Computed values

formula & space group & theory & remark & total-energy difference E − E_Cmc21 [meV atom⁻¹] \\
\hline
α-tin monoxide & - & SevenNet-0 (machine-learned potential) & doubtful: it includes the strain energy of another functional's geometry & -111.3 \\
BiPd intermetallic & Pm-3m & DFT (PBEsol) & doubtful: it includes the strain energy of another functional's geometry & 72.19 \\